r2SCAN meta-GGA run on Sc solute at the (11-21)[1-100] symmetrical tilt grain boundary in hcp Ru, one solute per 0.84 nm² of GB, occupying the Ru site that is most compressed (remark: this method missed its lab check) finished: energy change on moving the solute from a substitutional site in bulk Ru to the segregation site = -0.18 eV